Calculated properties

| Compound | Space group | Functional | Lowest zone-centre optic mode frequency (negative when imaginary) [cm⁻¹] |
|---|---|---|---|
| CoPtGeSi | Pmc2_1, #26 | PET-OMat-S (machine-learned potential) | 87.04 |
| Sn2GeSi | R3m, #160 | DFT (PBEsol) | 45.43 |